zinc-blende SiGe [F-43m], Ni on Si's site, an ordered alloy, in its lowest form at each charge | HSE06 hybrid DFT (remark: the spin is unsure; not checked against measurements) | defect relaxation volume in charge state -1 at E_F = E_VBM: -3.8 Å³ | relaxation volume for q = -1, E_F at the CBM: -1.0 Å³ | lower bound over defect orientations of the formation energy change per unit tensile biaxial strain in the (001) plane, charge -1, Fermi level at VBM: -89 meV/% | max. slope of formation energy vs. (001) biaxial tensile strain across orientational variants of the defect, q = -1, E_F = VBM: 84 meV/% | strain derivative of the defect formation energy for uniaxial stress along [110] (tensile strain positive), charge state -1, E_F at the VBM, minimum over defect orientations: -77 meV/% | max ∂E_form/∂ε for [110] uniaxial stress, tension positive, maximum taken over orientations, charge state q = -1, ε_F = VBM: 40 meV/%
La₂Si₂O₇ in non-crystalline form, one Kr atom, closest guest–host pair Kr···O at 2.78 Å, in one cell's bottleneck centred 1.98 Å from the nearest atom of the glass without the guest | r2SCAN on r2SCAN+rVV10 geometries (remark: not checked against measurements; a learned potential made the glass; bonds of the glass change; the gas only turns or shifts at the saddle; a lower path may be missing) | E_a for permeation (highest transition state on the easiest route through the glass vs. the free gas): 3.73 eV
TiN(100) clean surface, reaction TiCl3* → TiCl2* + Cl* (further dissociation; following TiCl4 → TiCl3* + Cl*; the grafted Ti is bonded to one N of the surface), 1.16 nm² surface cell | r2SCAN+rVV10 | R(Ti-Cl) in the transition-state geometry, bond broken: 3.60 angstrom | lower bound on ν_imag at the transition state: 80 cm⁻¹
clean Ni(111), C atom (in C6H18N3Ti; bonded to 3 H and N; one of 6 alike) of the adsorbed product of the step Ti(NMe2)4 → Ti(NMe2)3* + NMe2*, adsorbed at an areal density of 1.20/nm² | r2SCAN on r2SCAN+rVV10 geometries (remark: the product may have lower forms) | ground-state Bader charge of C: 0.38 e | initial-state ΔBE(C 1s) range across like atoms (max − min): 0.41 eV
SiHCl3 adsorbed on Co/Si-terminated CoSi(100) precovered with 2.6 acac per nm², 1.56 nm² cell, acac: acetylacetonate | rev-vdW-DF2 (remark: this method missed its lab check on clean surfaces; a pose with a barely broken bond is lower; an adsorbed state may be short-lived; it may split as it lands; the clean surface's cell may differ in width; it binds differently on the clean surface) | change in E_ads with respect to the pristine surface (positive = less strongly bound): 0.66 eV
scandium-doped, cation-deficient Zn₀.₆₇Mg₀.₃₃O, hexagonal BN-like polymorph with planarity enforced, 4.17% dopant and 2.08% compensating vacancies on cation sites, stress-free, Zn₂₉Mg₁₆Sc₂O₄₈ SQS supercell, one configuration | HSE06 on r2SCAN+rVV10 geometries (remark: not checked against measurements) | total energy relative to the wurtzite structure: 32.6 meV per formula unit
Nb₃B₄ [Immm] | r2SCAN + Boltzmann transport (remark: this method missed its lab check) | EMFP at 295 K, ∥ a (ρλ product / phonon-limited resistivity): 11.2 nm | EMFP at 295 K, ∥ b (ρλ product / phonon-limited resistivity): 10.5 nm | c-axis electron mean free path at 295 K, ρλ/ρ_ph: 11.1 nm | current-weighted electron mean free path along the a axis at 295 K: 11.9 nm | λ_e along b (current-weighted, T = 295 K): 11.4 nm | c-axis electron mean free path at 295 K (current-weighted average): 11.8 nm
aqueous conversion of [Sn(NH2OH)(OH)(H2O)2]⁺ (distorted seesaw, singlet, ligand bound by 1 O on N, protonated at amine N) to [Sn(NH2OH)(OH)(H2O)2]⁺ (seesaw, singlet, ligand bound by 1 amine N, protonated at O on N), ligand, in any protonation state: hydroxylamine | LC-ωPBE-D3(BJ)/SMD//B3LYP-D4 with no outer waters (remark: not checked against measurements) | standard Gibbs energy change (ΔG°, 25 °C): 2.9 kJ mol⁻¹
cubic La₂O₃, nitrogen in an interstitial position, Δμ_i = 0 for all elements, relative to the elemental phases | r2SCAN with HSE06 band edges (remark: a lower state may be missing; not checked against measurements) | formation energy with the Fermi level at midgap: 3.22 eV | preferred defect charge q with the electron chemical potential at mid-gap: 0.00 e
additional tungsten atom in the amorphous Ta₃N₅ matrix, charge state +3, averaged over the lowest-energy site in each cell | r2SCAN meta-GGA (remark: this method missed its lab check; a learned potential made the glass; charge or spin leaves the guest in some cells; an electronic state is unsure) | d_min(W–X), X = any neighbouring atom: 1.88 angstrom
alpha-quartz SiO₂, hydrogen in an interstitial position neighboring a substitutional germanium impurity at the silicon site, net magnetization 0 μB (q = +1), 1 μB (q = 0) | r2SCAN meta-GGA (remark: it has rearranged away from the named sites; one charge is never the lowest (negative U); this method missed its lab check) | (0/1+) CTL above the VBM: 3.96 eV | donor ionization energy (0/1+): 2.64 eV
gas-phase exchange Pt(CH₃)₂(cod) + SiCl₄ = Pt(CH₃)(cod)Cl + SiCl₃CH₃, cod: 1,5-cyclooctadiene | r2SCAN-D4//ωB97X-D3(BJ) (remark: not checked against measurements) | enthalpy of reaction at 298 K: -53.5 kJ mol⁻¹
amorphous In-Ga-Zn-O (In:Ga:Zn = 4:2:3), O atom (bonded to 2 Ga and 2 Zn; to 1 In, 2 Ga and 1 Zn without the defect; 3.34 Å from the defect) at an O vacancy with one H 2.7 Å away (charge -1; as H on metal; the missing O was bonded to 1 In, 1 Ga and 1 Zn; the metals nearest to the vacant site are Zn at 1.8 Å, In at 1.8 Å, In at 2.8 Å, In at 2.9 Å and Ga at 3.1 Å) | LAK on r2SCAN geometries (remark: such values missed their lab check; a learned potential made the glass; metals trap two of the electrons, and in HSE06 such forms are almost never as stable as charge +1) | NQCC C_Q for ¹⁷O: -2.31 MHz
clean AlN(101̄0) surface, Si atom (in SiH3; bonded to 3 H, and to N of the surface) of the adsorbed product of the step SiH3(NiPr2) → SiH3* + NiPr2*, adsorbed at an areal density of 1.08/nm² | r2SCAN ΔSCF on r2SCAN+rVV10 geometries (remark: not checked against measurements; the product may have lower forms) | Si 2p3/2 core-level shift (CLS) referenced to Si coordinated by 3 H and N in gas-phase SiH₃(NiPr₂): -0.12 eV | initial-state term of the Si 2p3/2 core-level shift versus Si with 3 H and N neighbours in SiH₃(NiPr₂) vapour: 1.47 eV | final-state part of the Si 2p3/2 binding-energy shift vs. Si bonded to 3 H and N in gas-phase SiH₃(NiPr₂): -1.59 eV
the gas-phase ion-pair formation e⁻ + AcOnBu → CH3C(O)OCH2⁻ + nPr⁺ (rearranged) + e⁻, parent molecule: butyl acetate | CCSD(T)//ωB97X-D3(BJ) (remark: not checked against measurements) | 0 K thermochemical limit for the reaction: 10.52 eV
water attack on the Si-O bond of Si(CH₂CH₂CF₃)(OH)₂-OSiH₃ that cleaves it with H₃PO₄ assistance, in aqueous solution (cluster model of a low-k dielectric or silane monolayer), 3 additional explicit H₂O, etchant at 1 mol L⁻¹, alternative pathway (associative) rather than the lowest found | LC-ωPBE-D3(BJ)/SMD//B3LYP-D4 (remark: this method missed its lab check) | Δ‡G at 25 °C (greatest increase from the reactants or any preceding local minimum): 99.7 kJ mol⁻¹